Computed values

At the SCAN+rVV10 level, Al2FeIr2MnZr2 (space group P-4m2) shows a near-Fermi-level density of states (DOS, window half-width ≈ 0.2 eV) of 0.547 states/eV per atom, a spin polarization around the Fermi energy of 4.66 % and a maximum site-projected spin moment of 3.556 μ_B. At the EAM (force field) level, Co5Ni5Pd2 (space group C2/m) (-1% biaxial strain in the (010) plane) shows a total energy per atom referenced to zero strain of 1.277 meV/atom and an average in-plane normal stress (+ tensile, − compressive) of -1.792 GPa. At the vdW-DF level, Al2Cu2Ni (space group I4/mmm) shows a near-Fermi-level density of states (DOS, window half-width ≈ 0.2 eV) of 0.295 states/eV per atom. According to DFT-PBEsol, Hf6Sb2V (space group P-62m) has a volume per atom of 20.6 Å³ per atom.